vapor-phase conversion of Sn(CH3)Cl and Al(CH3)3 into Sn(CH3)2 and Al(CH3)2Cl by exchange of ligands by collision-limit rate theory on r²SCAN-D4//ωB97X-D3(BJ) (remark: not checked against measurements; no saddle was found, and the real rate may be far lower) => decadic logarithm of an upper limit on the reaction rate constant in cm³ per molecule per second at 100 °C in the high-pressure limit -9.6, decadic logarithm of an upper limit on the reaction rate constant in cm³ per molecule per second at 200 °C in the high-pressure limit -9.5, decadic logarithm of an upper limit on the reaction rate constant in cm³ per molecule per second at 300 °C in the high-pressure limit -9.5, decadic logarithm of an upper limit on the reaction rate constant in cm³ per molecule per second at 400 °C in the high-pressure limit -9.5
interstitial O near the SiO2/4H-SiC interfaces on both polar faces, depth 4.9 Å into 4H-SiC measured from interface 2, the (000-1) C face of 4H-SiC facing SiO2, 1 C and 2 Si bonding partners at charge +2, 3 Si at charge -2 by HSE (remark: one site in one model; one charge is only metastable; this method missed its lab check) => thermodynamic transition level ε(0/-1) relative to the valence band maximum of amorphous SiO2 5.85 eV, trap level (0/-1) below EC of a-SiO2 1.62 eV
unsaturated bond on a Si atom bonded to three O atoms, close to the interface of SiO2 on Si0.5Ge0.5(001) strained to match Si, 3.6 Å into the amorphous SiO2 from interface 2, total charge 0, reaction: Si-Cl + H2O → Si-OH + HCl by r²SCAN+rVV10 (remark: one path at one site in one model; the reactants have a lower arrangement; not checked against measurements) => reactant-state energy measured from the neutral passivated site and a gas-phase H2O molecule at infinite separation -0.35 eV
hydroxylated rutile SnO2(110), with 4.7 terminal OH and 4.7 bridging OH per nm², etch step *Sn + *OH + HF(g) → *Sn-F + H2O(g) (HF turning OH into H2O), 1.29 nm² supercell by r²SCAN+rVV10 (remark: sensitive to the slab's thickness) => calculated gap between the highest occupied and lowest unoccupied levels of the thin slab before reaction, including surface states 2.29 eV, calculated thin-slab band gap including surface states after the reaction step and removal of any gaseous product 2.27 eV
clean, distorted cubic TaN(100) surface, P atom (bonded to N and 2 Ta of the surface) of reacted PCl3 (split into P (on N and Ta) and 3 × Cl (on Ta)), coverage 0.65 × 10¹⁴ cm⁻² by r²SCAN ΔSCF on r²SCAN+rVV10 geometries (remark: its lab check passed, but had no case like this; the thin slab distorts; the surface is metastable, as it has a lower form; the slab is probably too thin, so it may be 0.4 eV off; other products may be lower) => binding energy of the P 2p3/2 photoemission line (zero at the Fermi level, calibrated using one measured line) 128.98 eV
amino-functionalized (001) facet of monoclinic-phase HfO2, carrying 3.8 NH2 bridges and 3.8 OH bridges per nm², C atom (bonded to 3 H and C; C-C 1.50 Å) of intact adsorbed acetylacetone (enol), coverage 0.95 × 10¹⁴ cm⁻² by HSE06 ΔSCF on r²SCAN+rVV10 geometries (remark: its lab check passed, but had no case like this; the surface is metastable, as it has a lower form; at best metastable, as a reacted form is lower) => binding energy Eb of the carbon 1s level with respect to the vacuum level of the surface without adsorbates (calibrated to one measured line) 290.36 eV
amorphous In-Zn mixed oxide with a molar In-to-Zn ratio of 1:2, Zn atom (bonded to 4 O; 2.49 Å from the defect) at an O vacancy with one H 4.2 Å away (charge -1; as H on metal; the missing O was bonded to 2 In and 2 Zn; the metals nearest to the vacant site are In at 1.6 Å, Zn at 2.0 Å, Zn at 2.5 Å, In at 3.1 Å and Zn at 3.3 Å) by r²SCAN (remark: such values missed their lab check; a learned potential made the glass; it may ionize in a larger cell; metals trap two of the electrons, and in HSE06 such forms are almost never as stable as charge +1) => nuclear quadrupole coupling constant C_Q of ⁶⁷Zn 20.5 MHz, ηQ 0.88
B-O bond-breaking reaction in wet etching of borosilicate glass (modeled as a B(OH)2-OSi(OH)3 cluster) by aqueous H3PO4, explicit solvation by 6 further H2O, 1 mol dm⁻³ etchant, by an associative mechanism by LC-ωPBE-D3(BJ)/SMD//B3LYP-D4 (remark: this method missed its lab check) => Gibbs free energy of activation ΔG‡ at 25 °C for the greatest climb from the reactants or any previously reached minimum 58.7 kJ/mol, decadic logarithm of the Eyring–Polanyi rate per bond in s⁻¹ at 25 °C with etchant at 1 mol dm⁻³ 2.5
amorphous In-Ga-Zn-O (In:Ga:Zn = 2:1:3), O atom (bonded to 2 In and 2 Zn; 3.32 Å from the defect) at an O vacancy holding one H (charge -1; as H on metal; the missing O was bonded to 2 In and 2 Zn; nearest metals Zn at 1.5 Å, In at 1.7 Å, Zn at 2.1 Å, In at 2.5 Å and In at 3.5 Å) by r²SCAN (remark: such values missed their lab check; a learned potential made the glass; it may ionize in a larger cell; metals trap two of the electrons, and in HSE06 such forms are almost never as stable as charge +1; the sign means little, as η is near 1) => C_Q(¹⁷O) -1.81 MHz, ηQ 0.90
WCl4–Cl bond-breaking step WCl5* → WCl4* + Cl* on Si-terminated t-WSi2(112) with 4.8 CH3 nm⁻² preadsorbed, 1.24 nm² surface supercell by RPBE//rev-vdW-DF2 (remark: the surface itself rearranges; the layer rearranges into a higher form than its reference, and a lower one may exist; getting through the layer probably has a higher barrier; it binds differently on the clean surface) => ETS(covered) − ETS(clean), both relative to the gas phase 3.86 eV
W at the coherent Rh(111)/Ru(0001) interface, 0.75 nm² of interface per solute atom, supercell with 1:1 surface cells, rotation angle 0°, in-plane strains in Ru of -0.6% and -0.6% by r²SCAN (remark: not checked against measurements; an idealized interface, with no sites tried inside the Ru; the host has moments that may be an artifact; the conductor would break within itself first) => E_seg,FS (solute, bulk Rh substitutional site to Rh fracture surface, negative if bound) -0.35 eV
hydrogen in-diffusion at Ru(10-11), 15.1 hydrogen adatoms per square nanometer (10 per cell), all left on the surface but the most weakly bound, which moves from its best buried site no deeper than 2.15 Å to its best site 2.15 to 4.3 Å deep by r²SCAN+rVV10 on rescaled rev-vdW-DF2 geometries (remark: not checked against measurements; not the effective barrier, as the route passes a lower minimum that would trap the atom) => energy of the saddle point relative to the starting site, without zero-point energy 0.52 eV
chlorinated α-Al2O3(0001) surface holding 5.1 bridging OH and 5.1 terminal Cl per nm², C atom (in C4H10AlO; bonded to 3 H and Al) of the adsorbed product of the step O-H* + AlMe2(OiPr) → O-AlMe(OiPr)* + CH4, coverage 0.73 × 10¹⁴ cm⁻² by r²SCAN+rVV10 (remark: the product may have lower forms) => d_C-H 1.09 Å, d_C-Al 1.94 Å, vertical offset Δz from the highest non-H atom of the pre-adsorption surface 0.3 Å
Cl loss from adsorbed Si2Cl6 to give SiCl2SiCl3* and Cl* on the Ni/Si termination of NiSi(111) after preadsorption of 6.9 CO/nm², 1.16 nm² surface supercell by harmonic transition-state theory on RPBE//rev-vdW-DF2 (remark: the surface itself rearranges; the barrier may be too low, as DFT didn't follow the whole path; may be too fast, as any rise to the separated fragments isn't counted; the reactant is unbound in this method, so this means little) => log10(k1/s⁻¹), forward step, T = 200 °C -5.3, log10(k1/s⁻¹), forward step, T = 300 °C -2.1, log10(k1/s⁻¹), forward step, T = 400 °C 0.1
reaction Al(C2H5)2I* → Al(C2H5)I* + C2H5* on Al/Cu-terminated η2-CuAl(001) (axes b < c < a) by optB88-vdW//rev-vdW-DF2 (remark: this method puts whole depositions too far uphill) => surface reaction energy ΔE, each adsorbate in its own cell -0.21 eV
gas-phase reaction Rh[MeC(NMe)2](CO)2 + NH2 → Rh(CH3NC(CH2)NCH3)(CO)2 + NH3, Me-amd: N,N'-dimethylacetamidinate by PW6B95-D3(BJ)//ωB97X-D3(BJ) (remark: the same calculation in ωB97M-V missed its lab check on transition metals' reaction enthalpies) => ΔrH(298 K) -47.9 kJ/mol
zinc-blende ZnSe in No. 216, Ag at an interstitial site, chemical potentials referenced to the elemental phases by HSE (remark: a lower state may be missing; not checked against measurements) => defect formation energy at mid-gap 1.57 eV, favored charge state for the Fermi level at the gap center 1 e, formation energy E_f of the defect with charge +1 for a Fermi level at the top of the valence band 0.35 eV
a-SiO2 slab with a surface OH concentration of 4.1 per nm², reaction O-H* + O-InEt2* → (O)2InEt* + C2H6 (later ligand exchange; following O-H* + InEt3 → O-InEt2* + C2H6; the grafted In is bonded to one O and one OH of the surface), 1.45 nm² surface cell by r²SCAN+rVV10 (remark: one patch of a glass that a learned potential made) => post-reaction bond distance R(In-O) of the newly formed bond 2.00 Å
amorphous In-Ga-Zn-O (In:Ga:Zn = 1:4:1), Zn atom (bonded to 5 O; 2.54 Å from the defect) at interstitial H (charge +1; as a hydroxyl; nearest metals Zn at 2.5 Å, Ga at 2.6 Å, In at 2.6 Å, Ga at 2.8 Å and Ga at 2.8 Å) by HSE06 on r²SCAN geometries (remark: such values missed their lab check; a learned potential made the glass; includes a lasting rearrangement of the glass) => nuclear quadrupole coupling constant C_Q of ⁶⁷Zn 15.3 MHz
ZB InP, Be substitutional on In, tetrahedral Td center with net charge -1 by r²SCAN => average Be–P bond length (4 bonds of the defect Be, 64-site supercell, single k-point) 2.274 Å, total spin moment m_spin 0 Bohr magnetons
surface reaction (CH3)2NNH2* → CH3N(CH2)NH2* + H* on the (111) face of iridium at an initial methylcyclopentadienyl (MeCp) coverage of 1.9 nm⁻², 1.61 nm² surface supercell by RPBE//rev-vdW-DF2 => transition-state energy relative to the adsorbed reactant 1.11 eV
the aqueous cleavage of the In-N bond of InCl2(H2O)-NHIn(OH)2(H2O) (a cluster model of InN) by H3PO4, 3 further explicit waters, etchant at 1 mol/L, a path on which the metal first binds the new group by PBE0-D3(BJ)/SMD//B3LYP-D4 (remark: this method missed its lab check; the change with temperature is unreliable; the metal has fewer neighbors than in many solids, so may react far more easily than its film; the metal may hold too few waters; ωB97M-V's barriers on metals are below measured ones; forms with a further bridge, which can be much lower, were left out) => decadic logarithm of the Eyring–Polanyi rate per bond in s⁻¹ at 80 °C with etchant at 1 mol dm⁻³ 2.9, decadic logarithm of the Eyring–Polanyi rate per bond in s⁻¹ at 160 °C with etchant at 1 mol dm⁻³ 4.9
amorphous phase of InGaZnO4 (3 K/ps quench), Zn atom (bonded to 5 O; 3.85 Å from the defect) at an O vacancy (charge +2; the missing O was bonded to 1 Ga and 2 Zn; nearest metals Zn at 2.1 Å, Ga at 2.1 Å, Zn at 2.9 Å, In at 2.9 Å and Ga at 3.1 Å) by r²SCAN (remark: such values missed their lab check; a learned potential made the glass; includes a lasting rearrangement of the glass) => nuclear quadrupole coupling constant C_Q of ⁶⁷Zn 16.0 MHz, ηQ 0.62
V_O–NH complex near the a-Al2O3/β-Ga2O3(-201) interface, β-Ga2O3, d = 1.1 Å from interface 1 by HISS (remark: one site in one model; not checked against measurements) => binding energy of NH at the defect relative to a free NH radical (positive if bound), same charge 0 before and after 5.39 eV, binding energy (positive if bound) relative to a free NH radical (Fermi level at mid-gap of β-Ga2O3) 4.50 eV, binding energy (positive if bound) relative to a free NH radical (Fermi level at the CBM of β-Ga2O3) 5.39 eV